Simulation summary

compound, symmetry, case, experiment, theory, remark, result
trigonal Co2NiSi6(11-20) slab, "P-3m1, no. 164", 7.5 Å film, -, GGA-PBEsol, -, N(E) within ~0.2 eV of EF 0.525 states/eV per atom
orthorhombic AlGa2P2As, "Imm2, no. 44", "substitutional O impurity at the P site (O_P) (next to 2 Al and 2 Ga), 1 in 10", -, LDA, -, calculated largest eigenvalue gap in the neighborhood of the Fermi level 0.558 eV; calculated energy gap between occupied and unoccupied states 0.000 eV
orthorhombic Sb2S3, "Pnma, no. 62", -, formation enthalpy -157.7 kJ/mol (298 K), PET-MAD-S 1.6+D3(BJ) (machine-learned potential), -, formation energy per atom -0.39 eV per atom
LuOF, R-3m, "(0001) surface, 12.4 Å film", -, LAK, -, calculated bandgap 4.87 eV
NaBiO2, P21/m, "(001) surface, 12.9 Å film", -, GGA-PBE, "doubtful: the cells may differ in a second way, such as a distortion that only some of them made, so their differences needn't come from the stated change", calculated bandgap 2.17 eV
rhombohedral ordered InP0.4As0.2Sb0.4(11-20) slab, "R3m, no. 160", 4.4 Å film, -, GGA-PBEsol, -, ionization energy 5.09 eV
Li2AgF6, P42/mnm, "(100) surface, 4.7 Å film", -, GGA-PBEsol, -, vacuum work function 8.49 eV
monoclinic Sc4Y3N7, "C2/m, no. 12", "neutral Y vacancy (V_Y) (site 1 of 2), 42-atom cell, from the pure elements", -, GGA-PBEsol, -, defect formation energy 8.56 eV
tetragonal ordered Hf0.5Zr0.5SiO4, "I-4m2, no. 119", -, -, GGA-PBEsol, -, calculated largest eigenvalue gap in the neighborhood of the Fermi level 4.774 eV; calculated energy gap between occupied and unoccupied states 4.774 eV
trigonal HfSeS, "P3m1, no. 156", "freestanding sheet, 2 layers", -, PBE+D3(BJ), -, CBM depth below vacuum 5.04 eV
tetragonal ordered CsPbBr0.5Cl2.5, "I4/mmm, no. 139", -, -, GGA-PBEsol, -, formation energy per atom -1.53 eV per atom
rhombohedral NaBiSe2, "R3m, no. 160", "neutral native Se interstitial (Se_i), 32-atom cell, from the pure elements", -, PBE+D4, doubtful: it includes the strain energy of another functional's geometry, defect formation energy 2.21 eV
tetragonal Nb3Sb, "P42/mmc, no. 131", "substitutional Ti impurity at the Nb site (Ti_Nb) (site 2 of 2), under -1.6% of biaxial strain in the (001) plane, 8.33% Ti", -, GGA-PBEsol, doubtful, N(E) within ~0.4 eV of EF 0.679 states/eV per atom
WSe2, -, "neutral W vacancy (V_W) in a sheet, 36-atom cell", -, HSE, "doubtful: a hybrid seldom loses a moment, so this one has probably kept a false state from its start", calculated largest eigenvalue gap in the neighborhood of the Fermi level 0.719 eV; calculated energy gap between occupied and unoccupied states 0.473 eV; total spin moment ms of the cell 0.000 μ_B; largest atomic spin magnetic moment 0.000 μ_B
β-Sn3N4(0001) slab, -, 3.4 Å film, "bulk Sn3N4 (γ, spinel, Fd-3m): band gap 1.55 eV", GGA-PBEsol, -, calculated minimum vertical band gap 1.361 eV
orthorhombic Ge2N2O(0 1 0) slab, "Cmc21, no. 36", 11.6 Å film, -, GGA-PBEsol, -, ionization energy 6.67 eV